DFT results

| formula | symmetry | method | smallest platinum–platinum separation d_min [angstrom] | W–Pt nearest-neighbor distance [angstrom] | Pt–In nearest-neighbor distance [angstrom] |
|---|---|---|---|---|---|
| In3Pt12W | P4/mmm, no. 123 | r2SCAN | 2.73 | 2.73 | 2.80 |